formula & symmetry & system & theory & remark & result \\
\hline
hafnium & P63/mmc, hexagonal & Cl_i diffusion & r2SCAN & not checked against measurements & classical (001) in-plane migration barrier (no ZPE) 2.08 eV; ZPE-corrected diffusion barrier in the (001) plane 2.05 eV \\
palladium silicide & P-62m, hexagonal & Cl_i diffusion, path involves Pd kick-out, forming Cl_Pd & r²SCAN+rVV10 on rescaled r²SCAN geometries & not checked against measurements; the whole cell distorts at a saddle, so it may depend much on the cell's size; the small cell strains the saddle, raising its energy; the barrier within one plane is at rougher settings; one hop wasn't confirmed by a DFT saddle, so a barrier may be higher; a lower path may have been missed & classical (001) in-plane migration barrier (no ZPE) 2.25 eV; diffusion barrier in the (001) plane with r2SCAN zero-point correction 2.25 eV \\
NbAl3 & I4/mmm & N migration by the interstitial mechanism & r2SCAN & not checked against measurements & classical (001) in-plane migration barrier (no ZPE) 1.22 eV; ZPE-corrected diffusion barrier in the (001) plane 1.21 eV \\
N6Ta5 & P63/mcm, hexagonal & C_i diffusion, in its equilibrium configuration C kicks out a host N atom and occupies its site & PBEsol on rescaled r²SCAN geometries & not checked against measurements; the real crystal is probably full of vacancies, unlike this ideal one & classical (001) in-plane migration barrier (no ZPE) 3.33 eV; diffusion barrier in the (001) plane with r2SCAN zero-point correction 3.29 eV \\
iridium monosilicide & Pnma, orthorhombic & Ar_i diffusion, path involves Si kick-out, forming Ar_Si & r2SCAN & not checked against measurements; the small cell strains the interstitial, raising its energy; the small cell strains the saddle, raising its energy; a lower path may have been missed & classical (001) in-plane migration barrier (no ZPE) 3.03 eV; ZPE-corrected diffusion barrier in the (001) plane 3.02 eV \\
titanium & P63/mmc, hexagonal & He_i diffusion & r2SCAN & not checked against measurements & classical (001) in-plane migration barrier (no ZPE) 0.35 eV; ZPE-corrected diffusion barrier in the (001) plane 0.29 eV \\